| compound | case | functional | remark | result |
|---|---|---|---|---|
| 2H-WSe₂ (space group P63/mmc) with Te replacing 2.08% of the Se atoms (6.7×10²⁰ cm⁻³) | neutral dopants periodically arranged in the layered bulk, cell fixed to the undoped r2SCAN+rVV10 one, spin-orbit interaction omitted | r²SCAN on r²SCAN+rVV10 geometries | not checked against measurements | host-core-aligned shift of the valence band maximum (VBM) with doping 0.002 eV; spectral weight retained by the valence band edge 100 %; projection of the VBM state onto Te 0.6 %; dopant-induced CB edge shift (host-core reference) -0.013 eV; spectral weight retained by the conduction band edge 99 %; tellurium character of the conduction band edge 1.4 % |
| Si_Sn-doped Zn₂SnO₄ (P₄₁₂₂) at 12.5% site fraction, 1.5×10²¹ Si/cm³ | periodically repeated neutral dopants, lattice constants fixed at the undoped r2SCAN values, no SOC | LAK on r²SCAN geometries | not checked against measurements | host-core-aligned shift of the valence band maximum (VBM) with doping 0.030 eV; spectral weight retained by the valence band edge 95 %; projection of the VBM state onto Si 0.0 %; dopant-induced CB edge shift (host-core reference) 0.016 eV; spectral weight retained by the conduction band edge 99 %; silicon character of the conduction band edge 1.3 % |
| InN:C (P63mc, [C] = 2.0×10²¹ cm⁻³, 6.25% of In sites) | neutral dopant array, unrelaxed cell (undoped r2SCAN lattice), site symmetry m, SOC off | LAK on r²SCAN geometries | not checked against measurements; the host is distorted throughout the cell | host-core-aligned shift of the valence band maximum (VBM) with doping 0.004 eV; spectral weight retained by the valence band edge 57 %; projection of the VBM state onto C 0.1 %; dopant-induced CB edge shift (host-core reference) -0.122 eV; spectral weight retained by the conduction band edge 80 %; carbon character of the conduction band edge 0.9 % |
| 2H-MoSe₂ (space group P63/mmc) with Cl replacing 2.08% of the Se atoms (6.7×10²⁰ cm⁻³) | bulk layered, fixed cell of the undoped crystal (r2SCAN+rVV10), periodic neutral dopants, 3m site, SOC excluded | r²SCAN on r²SCAN+rVV10 geometries | not checked against measurements; another form is close in energy, and other methods may prefer it | host-core-aligned shift of the valence band maximum (VBM) with doping -0.022 eV; spectral weight retained by the valence band edge 99 %; projection of the VBM state onto Cl 0.2 %; valence band edge spin splitting (minority minus majority) 0.021 eV |